Calculated properties

r2SCAN+D3(BJ) predicts that MoNbTaZrS8 (Pm) (2/2 SL) has an average distance from Ta to its 6 nearest neighbors of 2.465 Å and an average distance from Nb to its 6 nearest neighbors of 2.470 Å.